DFT results

Within r2SCAN+rVV10//rev-vdW-DF2, the reaction Zr(CH3O)(MeCp)(CH3)* → Zr(CH3O)(MeCp)* + CH3* on Si-terminated ZrSi2(021) (axes c < a < b) (remark: this method puts whole depositions too far uphill) is found to have a Δ<sub>r</sub>E for separately adsorbed species of -1.17 eV.

Within HSE06 on r2SCAN+rVV10 geometries, 2H-WS<sub>2</sub> (P63/mmc) substitutionally doped with carbon to 7.7×10²⁰ cm⁻³ (2.08% of the sulfur sites) (bulk layered crystal, periodic array of neutral dopants, at the undoped r2SCAN+rVV10 lattice, no spin-orbit coupling) (remark: not checked against measurements; the valence band edge is ill-defined) is found to have an energy shift upon doping of the lowest component of the split valence band maximum of -0.249 eV, a spectral weight w of the lowest-lying state split from the VB edge of 71 %, a shift caused by doping in the second lowest of the levels split from the top of the valence band of 0.799 eV and a spectral weight of the second-lowest VBM-derived level of 25 %.

Within PBEsol, the band of the symmetric N-C stretch of CH3 bonded to N (the lower in wavenumber of 2 such; one mode per cell) at the reacting site after the step Hf(NMe2)4 → Hf(NMe2)3* + NMe2* on bare p(2x2) Ge(100) slab with buckled Ge–Ge dimers (1.3 nm² cell) (remark: another conformer than in r2SCAN+rVV10; the product may have lower forms) is found to have a mean length of the bonds involved in the stretch of 1.465 Å.

Within PBEsol, Pd diffusion along the coincident-site Cu(111)/Si<sub>3</sub>N<sub>4</sub>(0001) heterointerface (β-Si<sub>3</sub>N<sub>4</sub>) (matched at 9:1 surface cells, rotated by 0°, Si3N4 strained by -0.3% and -0.3%) (remark: the same calculation in r2SCAN missed its lab check; an idealized interface) is found to have an energy of substitutional Pd above the most favourable Pd configuration there of 0.00 eV, an energy of the Pd_Cu–V_Cu pair relative to the most stable Pd state there of 0.82 eV and a Pd interstitial(cy) energy relative to the Pd ground-state configuration there of 0.39 eV.

a missing In atom near the interface of Al<sub>2</sub>O<sub>3</sub> on In<sub>0.5</sub>Ga<sub>0.5</sub>As(001) terminated by cations (3.3 Å into the In0.5Ga0.5As from interface 2, the lower cation-terminated (001) face of In0.5Ga0.5As against Al2O3, at a site bonded to 4 As, Fermi level at the VBM of In0.5Ga0.5As, against tetragonal In) was studied in HSE06 (remark: one site in one model; the defect moves or rebonds away from this site; not converged with the cell's size; a hybrid's energy for a metal is a doubtful reference; not checked against measurements), where its formation energy (q = +3) equals 1.57 eV.

the reaction Mo(cyclo[CCHCHCHCH])* → Mo* + cyclo[CCHCHCHCH]* on Si-terminated Mo5Si3(110) was studied in RPBE//rev-vdW-DF2 (remark: a much lower path may exist; DFT didn't follow the whole path), where its energy barrier for the surface reaction from the adsorbed initial state equals 2.74 eV.

interstitial H near the interface of amorphous Al2O3 on β-Ga2O3(-201) (0.2 Å into the β-Ga2O3 from interface 1, bonded to 1 O at charge +1, bonded to 3 Al at charge -1, Fermi level at the VBM of β-Ga2O3, against H2 molecules) was studied in HISS (remark: one site in one model; its depth differs with its charge; not checked against measurements), where its formation energy (q = +1) equals -4.16 eV.

Within HSE06-D3(BJ)//r2SCAN+rVV10 with a ωB97M-V cluster correction, the etch step (*O)3Si(CH3) + HF(g) + HF(g) → (*O)2SiF(CH3) + *OH + HF(g) (HF breaking the Si-O back bond, with a second HF as the proton's relay) on α-cristobalite SiO<sub>2</sub>(101) with 4.9 × 10¹⁴ Si-CH<sub>3</sub> cm⁻² (1.63 nm² cell) (remark: r2SCAN+rVV10 missed its lab check on barriers; a higher saddle may lie on the way; the saddle covers only a later part of the step; the saddle covers only part of the step) is found to have a transition-state energy relative to the adsorbed products of 0.07 eV.

Within r2SCAN ΔSCF, a Sc-on-Hf substitution neighboring a Ti-on-Hf substitution (ScHf–TiHf) in ordered Hf<sub>0.5</sub>Zr<sub>0.5</sub>O<sub>2</sub> (#7) (polar orthorhombic phase, Hf and Zr in alternate (001) planes, charge -1, atom: Sc with 7 O at 2.05 to 2.34 Å, part of the defect) (remark: such values missed their lab check, which had only other elements) is found to have a Sc 2p core-level binding energy shift relative to substitutional Sc on the Hf site in charge state -1 of 0.08 eV, an initial-state component of the Sc 2p XPS chemical shift, referenced to scandium substituting for hafnium in the -1 charge state of 0.10 eV and a final-state relaxation contribution to the Sc 2p BE shift (reference: Sc on the Hf sublattice at charge -1) of -0.02 eV.

Vacancy-mediated In diffusion in TiRu (#221) (on Ru's site, paired with a vacancy of Ru) was studied in RPBE on r2SCAN geometries (remark: the same calculation in r2SCAN missed its lab check; a structure wasn't relaxed in its final electronic state; an upper bound), where its activation energy for diffusion with a frozen-in vacancy concentration equals 3.77 eV.

the reaction HCOOH* → COOH* + H* on Ru(10-15) precovered with 2.2 tmm per nm² (1.35 nm² cell, tmm: trimethylenemethane) was studied in RPBE//rev-vdW-DF2 (remark: not checked against measurements; the layer rearranges into a lower form than its reference; an adsorbed state may be short-lived; the layer has a lower arrangement that the search missed; the search may have missed a lower arrangement of the layer), where its Δ<sub>r</sub>E for separately adsorbed species equals -0.58 eV.

Within r2SCAN, an In atom (bonded to 5 O; 2.46 Å from the defect) at interstitial H (charge +1; as a hydroxyl; nearest metals Zn at 2.2 Å, In at 2.5 Å, In at 2.7 Å, Zn at 2.8 Å and Zn at 2.9 Å) in indium zinc oxide (amorphous, 1 In per 2 Zn) (remark: such values missed their lab check, which had only other elements; a learned potential made the glass) is found to have a ¹¹⁵In NQCC (C_Q) of -93 MHz and an EFG tensor asymmetry of 0.50.

Within r2SCAN+rVV10, CoSi<sub>2</sub>(111)/bilayer graphene coincidence interface with Si-terminated CoSi<sub>2</sub>, Al on a Si site (substituting on the most open Si site, one solute atom per 1.10 nm², matched at 3:7 surface cells, rotated by 10.9°, graphene strained by 0.1% and 0.1%) (remark: not checked against measurements; an idealized interface, with no sites tried inside the graphene) is found to have a solute binding energy relative to a substitutional site in bulk CoSi<sub>2</sub>, negative if bound of 0.11 eV.

An O atom (bonded to 1 B at 1.36 Å and 1 Si at 1.62 Å with an angle of 130°; bonded to the added B; 5.2 Å into the amorphous SiO2 from the interface) at a Si dangling bond (backed by three O) with B in place of the Si (charge 0; 4.1 Å into the amorphous SiO2 from the interface) in a stack of SiO<sub>2</sub>/Si<sub>0.75</sub>Ge<sub>0.25</sub>(110) stack with the Si<sub>0.75</sub>Ge<sub>0.25</sub> coherently strained to silicon was studied in HSE06 ΔSCF (remark: atoms' shifts narrowly missed their lab check; one small model of the interface), where its core-level shift (CLS) of O 1s from its mean binding energy inside the pristine (defect-free) amorphous SiO<sub>2</sub> equals 0.13 eV.

Within PBEsol on r2SCAN+rVV10 geometries, a freestanding (001)-oriented ZrO<sub>2</sub> thin film 2 cation layers thick, cut from the ferroelectric orthorhombic Pca2_1 phase (polar axis c, with 2 H2O taken up on each face per 27 Å² cell) (remark: not checked against measurements; includes the effect of the field from its faces' net charge; it may have no barrier to the lower form; only metastable) is found to have a surface excess energy per unit area relative to the parent crystal and gaseous H<sub>2</sub>O at 0 K, averaged over both sides of -0.150 J/m² and an E<sub>rel</sub> w.r.t. monoclinic P21/c bulk and H<sub>2</sub>O(g) at 0 K of -72.5 meV per cation.

Within ωB97M-V/SMD//B3LYP-D4, Si–Si bond scission by aqueous HF<sub>2</sub>⁻ in SiH<sub>2</sub>(OH)-Si(SiH<sub>3</sub>)<sub>2</sub>GeH<sub>3</sub> (SiGe cluster model) (3 further explicit waters, etchant at 1 mol/L, associative path) (remark: this method missed its lab check; no saddle was found, so a constrained structure stands in for it) is found to have a G(TS1) − G(separated reactants) for Si–F formation at 25 °C of 54.4 kJ/mol and a G<sub>rel</sub> of the second TS (Si–Si bond rupture, 25 °C, zero at the isolated reactants) of 33.2 kJ/mol.

A Zn-on-Ga substitution neighboring the Ga vacancy (ZnGa–VGa) in hexagonal GaN (net spin 1 μB at charge +1 and 0 μB at charge 0) was studied in HSE06 (remark: the same atoms are lower as another defect; such barriers missed their lab check, and real ones can be far lower), where its ΔE<sub>b</sub> for electron capture, q = +1 (classical, from potential energy curves along the configuration coordinate) equals 0.75 eV, its Marcus barrier for electron capture in charge state +1 equals 0.92 eV and its E<sub>b</sub> (Marcus), hole capture, q = 0 equals 0.10 eV.

Within DD-RSH-CAM, a P-on-Ga substitution (PGa) in ordered Ga<sub>0.875</sub>Al<sub>0.125</sub>As (#216) (an ordered alloy, on the 4a site with 4 As neighbours at a mean 2.46 Å) is found to have a minimum P–As interatomic distance in charge state +2 of 2.37 Å, a Δr(P) from the lattice site, q = +2 of 0.01 Å, a minimum P–As interatomic distance in charge state 0 of 2.42 Å and a Δr(P) from the lattice site, q = 0 of 0.19 Å.

Within optB88-vdW//rev-vdW-DF2, the reaction Ni(CH3CH(CH2)CH3)Cl* → NiCl* + CH3CH(CH2)CH3* on Al-terminated Ni2Al3(10-11) (remark: this method puts whole depositions too far uphill) is found to have a Δ<sub>r</sub>E for separately adsorbed species of -0.36 eV.

the aqueous cleavage of the Si-N bond of Si(OH)2F-NHSiH3 (a cluster model of silicon nitride) by F⁻ with NH4⁺ (3 further explicit waters, etchant at 1 mol/L, its parts already together, associative path) was studied in LC-ωPBE-D3(BJ)/SMD//B3LYP-D4 (remark: this method missed its lab check; ωB97M-V's Si-N barriers are far below those from measured etch rates), where its Δ‡G at 25 °C (greatest increase from the reactants or any preceding local minimum) equals 29.2 kJ/mol and its log10 of the per-bond transition state theory rate in s⁻¹ at 25 °C with 1 M preformed etchant complex equals 7.7.

Within r2SCAN on HSE06 geometries, a Zn-on-Al substitution neighboring the Al vacancy (ZnAl–VAl) in wurtzite AlN (charge -1, spin 3/2, about Cs symmetry, nucleus: Al with 4 N at 1.84 to 1.89 Å, 1.84 Å from the atom with the most spin, mean of 2 alike) (remark: the isotropic part lacks core polarization) is found to have an a<sub>iso</sub>(²⁷Al) of -9.53 MHz and a b(²⁷Al) = (A<sub>∥</sub> − A<sub>iso</sub>)/2 of 0.42 MHz.

Within RPBE on r2SCAN geometries, vacancy-mediated La diffusion in AlRu (#221) (on Al's site, paired with a vacancy of Al) (remark: not checked against measurements; a structure wasn't relaxed in its final electronic state; the vacancy wasn't relaxed in its final electronic state; in the lowest pair an atom of Ru has filled the Al vacancy and left its own site empty) is found to have a vacancy–solute binding energy, positive for attraction of 0.97 eV.

The reaction Si-O + H2S → Si-SH + H-O of one molecule with one Si-O bond in borophosphosilicate glass (BPSG) with 3 B and 2 P atoms per 14 Si atoms (Si<sub>28</sub>B<sub>6</sub>P<sub>4</sub>O<sub>75</sub> cell) (at one 1.66 Å bond picked for a low transition state, with the attacked Si bonded to 4 O, and the leaving O to 1 P and 1 Si at an angle of 123° to the bond) was studied in PBE0-D3(BJ) on r2SCAN+rVV10 geometries (remark: not checked against measurements; the glass is a bond-switching model; other bonds change too; includes a lasting rearrangement of the glass), where its relative energy ΔE of the reactant complex (free gas + empty glass = 0) equals -0.26 eV.

Within rev-vdW-DF2, a parallel-aligned MoS<sub>2</sub> bilayer undergoing in-plane interlayer translation from AbA BcB to AbA CaC registry (under a vertical pressure of 2 GPa, sites lettered from the bottom, anions in capitals) (remark: not checked against measurements) is found to have a theoretical shear strength for interlayer slip of 900 MPa.